[r²SCAN+rVV10] Hf3AlC2 MAX phase [P63/mmc]: cell volume per atom = 15.1 Å³ per atom
[r2SCAN] Dion–Jacobson rubidium lanthanum tantalate, (001) surface (remark: may be polar): specific surface energy = 1.31 J/m2